* otherwise clean GaN(10$\bar{1}$0) surface, reaction CH3* + H* → CH4(g) (recombinative desorption) at two top atoms that face each other across a trough (Ga-CH3 and N-H), surface supercell of 1.32 nm²: r2SCAN+rVV10 d(C–H) at the TS (bond formed) 1.35 Å, TS bond length of the Ga–C bond that is cleaved 2.22 Å, TS bond length of the N–H bond that is cleaved 1.41 Å, ν$_i$(TS), lower bound 1300 cm⁻¹
* otherwise clean GaP(001)-2×4 with mixed dimers, reaction C2H5* + H* → C2H6(g) (recombinative desorption) at the two atoms of one dimer (Ga-C2H5 and P-H), 2.36 nm² cell: r2SCAN+rVV10 (remark: the surface rearranged as it relaxed) TS bond length of the new C-H bond 1.56 Å, TS bond length of the scissile Ga-C bond 2.18 Å, TS bond length of the scissile P-H bond 1.69 Å, lower bound on the magnitude of the unstable-mode frequency at the transition state 1143 cm⁻¹
* otherwise hydrogen-terminated Ge(001) 2x1 surface, reaction SiH2CH3* + H* → SiH2* + CH4(g) (elimination from an adsorbed fragment; the group's CH3 leaves with the other site's H) at neighbouring atoms of two dimers in one row (Ge-SiH2CH3 and Ge-H), surface supercell of 2.56 nm²: r2SCAN+rVV10 d(C–H) at the TS (bond formed) 1.26 Å, TS bond length of the Si–C bond that is cleaved 2.10 Å, TS bond length of the Ge–H bond that is cleaved 2.12 Å, ν$_i$(TS), lower bound 611 cm⁻¹